Computed values

According to HSE06+D3(BJ), the neutral Ti vacancy in MoTiS2Se2 (#156) (24-atom cell, chemical potentials of the pure elements) (remark: doubtful: it includes the strain energy of another functional's geometry) has an energy of formation of 5.01 eV.
According to hybrid DFT (HSE06), the neutral Ca vacancy in Ca6GeO8 (#225) (30-atom cell, chemical potentials of the pure elements) (remark: doubtful: it includes the strain energy of another functional's geometry) has an energy of formation of 9.51 eV.
According to DFT (r2SCAN), a neutral Sn-on-Si antisite (site 2 of 4) in Si2GeSn (Pmm2) (32-atom cell, from the pure elements) has an energy of formation of 0.14 eV.
At the DFT (PBEsol) level, a neutral Sc interstitial in Ca2ScPt7P3 (I-4m2) (26-atom cell, from the pure elements) shows an energy of formation of -0.27 eV.
At the hybrid DFT (HSE06) level, a neutral Tl interstitial in CsTlBr2 (R-3m) (28-atom cell, from the pure elements) (remark: doubtful: it includes the strain energy of another functional's geometry) shows an energy of formation of 1.67 eV.
According to PET-OMat-S (machine-learned potential), a neutral Si-on-Au antisite in Mn4AuSiC2 (P-6m2) (32-atom cell, from the pure elements) has an energy of formation of -0.17 eV.
According to rev-vdW-DF2, a neutral Ti-on-W antisite (next to 8 W) in TiW3 (Fm-3m) (32-atom cell, W-rich) (remark: doubtful: it includes the strain energy of another functional's geometry) has an energy of formation of 0.90 eV.
At the OFR2 level, the neutral Au vacancy (6-fold site) in Ga2AgAu7Sb2 (#139) (24-atom cell, chemical potentials of the pure elements) (remark: doubtful: it includes the strain energy of another functional's geometry) shows an energy of formation of 1.30 eV.
At the PET-OMat-S (machine-learned potential) level, the neutral S vacancy (site 1 of 3) in Zn6S3SeTe2 (#8) (24-atom cell, chemical potentials of the pure elements) shows an energy of formation of 3.28 eV.
At the PET-OMat-S (machine-learned potential) level, a neutral Se vacancy (next to 4 Zn) in MgZnSe2 (Cm) (under +0.8% of biaxial strain in the (10-10) plane ({211} on the underlying cubic axes), 32-atom cell, from the pure elements) shows an energy of formation of 3.33 eV.
At the r2SCAN+D3(BJ)-ATM level, a neutral Cd interstitial in Cd3SSe2 (P63mc) (48-atom cell, from the pure elements) (remark: doubtful) shows an energy of formation of 2.03 eV.
According to hybrid DFT (HSE06), a neutral Sb-on-Ag antisite in Ag2KCs3Sb2 (#6) (32-atom cell, chemical potentials of the pure elements) has an energy of formation of 0.37 eV.
At the MACE-MPA-0 (machine-learned potential) level, the neutral Ni vacancy in NiTa (#123) (32-atom host supercell, Ni-rich regime) shows an energy of formation of 1.95 eV.
According to DFT (PBEsol), the neutral In vacancy (site 2 of 4) in AlIn4P4Sb (#8) (30-atom cell, chemical potentials of the pure elements) (remark: doubtful) has an energy of formation of 3.65 eV.
According to DFT (r2SCAN), the neutral Ga vacancy (site 2 of 2) in Ga4ZnMg5 (#123) (40-atom cell, chemical potentials of the pure elements) has an energy of formation of 0.24 eV.
At the hybrid DFT (HSE06) level, a neutral Hf-on-Pd antisite (12-fold site) in Pd4Hf3 (#148) (28-atom host supercell, Hf-rich regime) (remark: doubtful: it includes the strain energy of another functional's geometry) shows an energy of formation of 1.70 eV.
According to DFT-LDA, the neutral P vacancy (site 3 of 7) in Al2Ga5P7 (#160) (42-atom cell, chemical potentials of the pure elements) (remark: doubtful: it includes the strain energy of another functional's geometry) has an energy of formation of 3.60 eV.
According to DFT (r2SCAN), a neutral Zn vacancy (next to 2 Zn) in Sr3Zn3Al (P-1) (28-atom cell, from the pure elements) has an energy of formation of 0.71 eV.
According to r2SCAN+D3(BJ), the neutral Au vacancy (site 1 of 2) in gold(I) iodide (#12) (32-atom host supercell, I-rich regime) (remark: doubtful: it relaxed to a cell whose proportions differ from the given one's by over 8%) has an energy of formation of -0.26 eV.
According to DFT (r2SCAN), a neutral interstitial C atom in AlMo6Ti (#12) (24-atom cell, chemical potentials of the pure elements) has an energy of formation of 0.32 eV.
According to SG4, a neutral interstitial Cu atom in Ge3P4 (#215) (28-atom host supercell, Ge-rich regime) (remark: doubtful: it includes the strain energy of another functional's geometry) has an energy of formation of -0.87 eV.
According to DFT (r2SCAN), a neutral Cu-on-In antisite (site 3 of 3) in In5CuPd6 (#12) (24-atom cell, chemical potentials of the pure elements) (remark: doubtful) has an energy of formation of 0.63 eV.
According to DFT (r2SCAN), the neutral B vacancy (3-fold site) in Nb2HfB4 (#71) (35-atom cell, chemical potentials of the pure elements) has an energy of formation of 2.76 eV.
According to r2SCAN+SOC, a neutral interstitial H atom in Sn2InMg9 (#123) (24-atom cell, chemical potentials of the pure elements) (remark: doubtful: it includes the strain energy of another functional's geometry) has an energy of formation of 0.18 eV.
According to DFT (PBEsol), a neutral interstitial H atom in Mg5Sr (#191) (72-atom host supercell, Mg-rich regime) has an energy of formation of -0.26 eV.
At the DFT (r2SCAN) level, the neutral Ta vacancy (site 1 of 2) in NbTaN2 (#189) (36-atom cell, chemical potentials of the pure elements) shows an energy of formation of 3.62 eV.
According to DFT (PBEsol), the neutral N vacancy (site 2 of 4) in V2Ti3CN4 (#107) (50-atom cell, chemical potentials of the pure elements) has an energy of formation of 2.47 eV.
According to SevenNet-0 (machine-learned potential), the neutral Fe vacancy in Ni12PtFe2Mn (#139) (32-atom cell, chemical potentials of the pure elements) has an energy of formation of 1.28 eV.
At the PET-OMAD-S (machine-learned potential) level, a neutral Sc vacancy in LaScPd6 (P4/mmm) (32-atom cell, from the pure elements) shows an energy of formation of 5.11 eV.
At the WC level, a neutral Si-on-Cr antisite (site 2 of 2) in MnCr5Si2 (#115) (32-atom cell, chemical potentials of the pure elements) (remark: doubtful: it includes the strain energy of another functional's geometry) shows an energy of formation of 0.74 eV.
At the optPBE-vdW level, the neutral Ca vacancy (next to 3 Ca, 1 La and 12 Ni) in Ni8LaCa3 (#160) (36-atom cell, chemical potentials of the pure elements) (remark: doubtful: it includes the strain energy of another functional's geometry) shows an energy of formation of 0.66 eV.
At the DFT-LDA level, a neutral Ge-on-Si antisite in SnGe2Si3N8 (#166) (28-atom cell, chemical potentials of the pure elements) (remark: doubtful: it includes the strain energy of another functional's geometry) shows an energy of formation of 2.43 eV.